Calculated properties

rutile tin dioxide [P4₂/mnm], Clᵢ by HSE06 (remark: a lower state may be missing; a further charge may be stable; this method missed its lab check) => highest stable charge 3 e, lowest stable charge -1 e
ordered Hf₀.₅Zr₀.₅O₂ [Cmmm], Ga_Zr by HSE06 (remark: a further charge may be stable; not checked against measurements) => highest stable charge 3 e, lowest stable charge -1 e
tetragonal perovskite barium titanate, Mo_Ti by r2SCAN with HSE06 band edges (remark: the perfect host is probably unstable at 0 K; a further charge may be stable) => highest stable charge 2 e, lowest stable charge -1 e
carbon [Fd-3m], Mg_C by r2SCAN with HSE06 band edges => highest stable charge 1 e, lowest stable charge -2 e
3C-silicon carbide [F-43m], As_Si by HSE06 (remark: a further charge may be stable; this method missed its lab check) => highest stable charge 1 e, lowest stable charge 0.00 e
zinc selenide, Sn_Se by HSE06 (remark: a further charge may be stable) => highest stable charge 4 e
2H-tungsten diselenide, In_W by r2SCAN+rVV10 with HSE06 band edges (remark: this method missed its lab check) => highest stable charge 0.00 e, lowest stable charge -2 e
cubic strontium titanate [Pm-3m], W_Ti by HSE06 (remark: a further charge may be stable) => highest stable charge 2 e, lowest stable charge 0.00 e
alpha-germanium telluride, I_Te by HSE06 (remark: a further charge may be stable; this method missed its lab check) => highest stable charge 1 e, lowest stable charge 0.00 e
m-zirconia, Ir_Zr by DD-RSH-CAM (remark: the carriers may be the host's own; a charge may not be stable; a further charge may be stable) => highest stable charge 3 e
α-molybdenum ditelluride, H_Te by r2SCAN+rVV10 with HSE06 band edges (remark: this method missed its lab check) => highest stable charge 1 e, lowest stable charge -1 e
zinc-blende InAs [F-43m], Ti on In's site by DD-RSH-CAM (remark: this method missed its lab check) => highest stable charge 1 e, lowest stable charge 0.00 e
interstitial C inside the layer in free-standing monolayer 2H-WS2 by HSE06 (remark: a further charge may be stable) => highest stable charge 2 e, lowest stable charge 0.00 e
β-gallium oxide [C2/m], W_Ga, 4i site, CN = 6 (O), mean d = 2.00 Å by r2SCAN with HSE06 band edges => highest stable charge 3 e, lowest stable charge 0.00 e
CuAu-ordered Ga₀.₅Al₀.₅As, Hf_Al, atomically ordered alloy by DD-RSH-CAM (remark: this method missed its lab check) => highest stable charge 1 e, lowest stable charge 0.00 e
ordered Ga₀.₁₂₅Al₀.₈₇₅N [Cm], Ni_Ga, atomically ordered alloy by r2SCAN with HSE06 band edges (remark: a charge may not be stable; this method missed its lab check) => highest stable charge 2 e
sinoite (disilicon dinitride oxide), Cl_O by HSE06 (remark: the carriers may be the host's own; a further charge may be stable; this method missed its lab check) => highest stable charge 1 e
GeAsSe [Pnna], Pᵢ by r2SCAN+rVV10 with HSE06 band edges (remark: a lower state may be missing; the guest may have taken a host atom's site; a charge may not be stable; a further charge may be stable) => highest stable charge 3 e
monoclinic arsenic triselenide [P2₁/c], Pᵢ by DD-RSH-CAM (remark: a lower state may be missing; a further charge may be stable; this method missed its lab check) => highest stable charge 3 e, lowest stable charge -3 e
zinc oxide, Ce_Zn by DD-RSH-CAM (remark: a further charge may be stable; not checked against measurements) => highest stable charge 2 e, lowest stable charge 0.00 e
boron carbide [Cm], Hᵢ by r2SCAN with HSE06 band edges (remark: a lower state may be missing) => highest stable charge 1 e, lowest stable charge -1 e
ordered Ge₀.₂₅Si₀.₇₅ [P-4m2], Al_Ge, atomically ordered alloy by r2SCAN with HSE06 band edges (remark: this method missed its lab check) => highest stable charge 0.00 e, lowest stable charge -1 e
zincblende boron phosphide [F-43m], Zr_B by DD-RSH-CAM (remark: this method missed its lab check) => highest stable charge 1 e, lowest stable charge 0.00 e
gallium phosphide, S_P by DD-RSH-CAM (remark: this method missed its lab check) => highest stable charge 1 e, lowest stable charge 0.00 e
magnesium oxide, Ni_Mg by r2SCAN with HSE06 band edges (remark: a further charge may be stable; this method missed its lab check) => highest stable charge 2 e, lowest stable charge -1 e
alpha-silicon nitride, Znᵢ by DD-RSH-CAM (remark: a lower state may be missing; a further charge may be stable; this method missed its lab check) => highest stable charge 2 e
cristobalite-like germanium diselenide [I-42d], Clᵢ by DD-RSH-CAM (remark: a lower state may be missing; this method missed its lab check) => highest stable charge 1 e, lowest stable charge -1 e
rutile titanium dioxide, Znᵢ by r2SCAN with HSE06 band edges (remark: a lower state may be missing; a further charge may be stable) => highest stable charge 2 e, lowest stable charge 0.00 e
c-indium oxide, Pd_In, Wyckoff 8a site, 6-fold coordinated by O, mean neighbour distance 2.18 Å by HSE06 (remark: a further charge may be stable) => highest stable charge 1 e, lowest stable charge 0.00 e
macedonite (lead titanate), Si_Pb by r2SCAN with HSE06 band edges => highest stable charge 2 e
rutile MgF2 [P42/mnm], Fe on Mg's site by r2SCAN with HSE06 band edges (remark: a charge may not be stable; a further charge may be stable; the carriers may be the host's own; this method missed its lab check) => highest stable charge 2 e
indium nitride, B_N by r2SCAN with HSE06 band edges (remark: this method missed its lab check) => highest stable charge 2 e, lowest stable charge 0.00 e